First-principles data

We ran PET-MAD-S 1.6 (machine-learned potential) on Ca$_{3}$PCl$_{3}$ perovskite and found that its ΔH$_{f}$ is -2.33 eV per atom. We ran rev-vdW-DF2 on Hf1 S3 Se1 Sn1 (Cm, No. 8) ((001)-plane biaxial strain: +2%) and found that its strain energy is 5.048 meV per atom and its half-trace of the in-plane stress tensor (compression negative) is 1.627 GPa.